Computed values

- bare tetragonal SrTiO3(001), SrO-ended, recoil ejection of O from the surface, kick along the outward normal to the O atom, which has 1 O-Ti and 4 O-Sr bonds to the surface and is outermost, 1.21 nm² cell at 0 K: RPBE on r²SCAN geometries (remark: not checked against measurements) frozen-geometry removal energy E_rem of neutral O 8.07 eV
- short-circuited Pt(111)/wurtzite Al0.67Sc0.33N(0001)/Pt(111) capacitor, 8 cation planes thick, ordered alloy with zigzag chains of the rarer cation, fcc Pt strained to fit the film, abrupt single-domain model, with Hf in place of all the outermost cations at its top interface, at the top electrode: PBEsol with a finer k-mesh on r²SCAN+rVV10 geometries (remark: the same calculation in r2SCAN+rVV10 missed its lab check; includes any change in the interface's bonding) switching-induced shift of the electron injection barrier (P away from minus toward the electrode) 1.35 eV